Calculated properties

ordered Hf0.75Ti0.25O2 (Fmm2), La_Hf center (4-fold site), site fraction 1/6
functional: PBEsol
lattice constant a: 7.448 Å
lattice constant b: 6.966 Å
lattice constant c: 10.45 Å
mean distance from the doped site to its 4 nearest neighbours: 2.350 Å
change in volume per atom: 5.923 %

TiSn2S6 (C2/m), free-standing 2D crystal, layer count 2
functional: LDA
cleavage energy: 0.31 J/m²

CuPt-ordered GaP0.5As0.5, C_As center, site fraction 1/7
functional: PBEsol
lattice constant a: 3.858 Å
lattice constant c: 19.00 Å
mean distance from the doped site to its 4 nearest neighbours: 2.008 Å
change in volume per atom: -4.464 %

Li6VBr8 (Fm-3m)
functional: PET-OMat-S (machine-learned potential)
shear modulus (Hill average): 13.47 GPa
Young's modulus (Hill average): 33.74 GPa
elastic constant C11: 37.16 GPa
elastic constant C12: 15.49 GPa
elastic constant C44: 15.58 GPa
highest zone-centre vibration of the computed cell: 342.7 cm⁻¹

HfO2 (hafnia) (Pca21), (100) face, 10.4 Å thick film
functional: WC
electron affinity: 3.00 eV
measured: HfO2 (phase not stated): electron affinity = 2.5 eV

Ca3AsPO8 (R3m)
functional: r2SCAN
calculated band gap: 5.35 eV

Hf5CN4 (I4/m)
functional: LAK
remark: doubtful: it includes the strain energy of another functional's geometry
formation energy: -1.71 eV per atom

V2B3 (Cmcm), C_B center (site 3 of 3), with 8.33% carbon
functional: PBE
lattice constant a: 3.062 Å
lattice constant b: 18.25 Å
lattice constant c: 2.958 Å
mean distance from the doped site to its 3 nearest neighbours: 1.665 Å
change in volume per atom: -0.647 %

Pt2Ni5 (R-3m), Fe substituting for Ni (site 1 of 3), 5% Fe
functional: PBEsol
remark: doubtful
density of states within about 0.4 eV of the Fermi level: 1.359 states/eV per atom
spin polarisation near the Fermi level: -61.67 %
net spin moment of the cell: 17.68 μB
largest spin moment on one atom: 2.958 μB

HfSSe (P3m1), free-standing 2D crystal, layer count 1
functional: rVV10
ionization potential: 5.82 eV

ordered Sn0.25Si0.25Ge0.5 (Pm)
functional: vdW-DF-C09
density of states within about 0.4 eV of the Fermi level: 0.071 states/eV per atom

Na6AuCuO4 (Cmmm)
functional: r2SCAN
mean electron effective mass: 1.38 electron masses

HfTiZr2O8 (P1)
functional: HSE06
remark: doubtful: it includes the strain energy of another functional's geometry
energy of mixing from HfZrO4 and TiZrO4 in the P21 structure: -6.303 meV/atom

ordered In0.8Al0.2P0.6As0.4(11-20) surface (R3m), 4.2 Å thick film
functional: PBEsol
electron affinity: 3.67 eV

KAlMo2O8 (P-3m1), (10-10) surface, 4.9 Å film
functional: HSE06@PBE
calculated band gap: 2.01 eV

double perovskite LiBa2ReO6 (Fm-3m)
functional: LDA
formation energy: -2.95 eV per atom